formula	symmetry	case	theory	remark	result
MgZn2F6	P-31m	-	vdW-DF3-opt2	doubtful: it includes the strain energy of another functional's geometry	heat of formation -2.8 eV/atom
MnFe2Sn	R-3m	neutral V_Sn, periodic cell with 32 atoms	BEEF-vdW	doubtful	near-Fermi-level density of states (DOS, window half-width ≈ 0.4 eV) 0.967 states/eV per atom; spin polarization around the Fermi energy -4.80 %; net μ_spin per cell 15.04 μ_B; max. atomic spin moment ms 3.193 μ_B
Cd5Zn2Se7	R3m	Bi_Se (site 3 of 7), 1 of 21 replaced	TM	-	net μ_spin per cell 1 μ_B; max. atomic spin moment ms 0.283 μ_B
C11b Ti2Pd	-	Bi_Ti, 10% Bi doping	r2SCAN	-	lattice parameter a 3.125 Å; unit-cell parameter c 10.14 Å; doped-site bond distance d_avg, averaged over the 14 nearest neighbours 3.034 Å; per-atom volume change ΔV/V0 3.632 %